Calculated properties

ZrO2 (P42/nmc), -0.5% uniaxial strain along [001]; DFT-PBEsol; total energy per atom referenced to zero strain: 0.353 meV per atom; σ (uniaxial, tension positive): -1.521 GPa
Zn$_{2}$Cd$_{2}$SeTe$_{3}$ (R3m); rev-vdW-DF2 (remark: without LO-TO splitting); top zone-centre optical mode: 220 cm⁻¹
Sr$_{2}$HfTaO$_{6}$ (P4/mcc); MACE-MPA-0 (machine-learned potential) (remark: without LO-TO splitting); top zone-centre optical mode: 724 cm⁻¹
Ta4VC5 (C2/m); DFT-r2SCAN; density of states within about 0.2 eV of the Fermi energy: 0.327 states/eV per atom